compound	symmetry	case	theory	result
Y6CuSe3S2	C2/m	-	HSE06	density of states within about 0.4 eV of the Fermi level 0.322 states/eV per atom
Pt2Ni3CuAl6	Amm2, no. 38	-	r2SCAN	lattice constant a 2.938 Å; lattice constant b 5.955 Å; lattice constant c 17.60 Å
MgZrTiO5	Cm, no. 8	neutral titanium-on-zirconium antisite (site 1 of 2), 48-atom cell, from the pure elements	MACE-MPA-0 (machine-learned potential)	defect formation energy 0.56 eV
SrAs2F8	C2/m, no. 12	-	r2SCAN0	calculated band gap 7.72 eV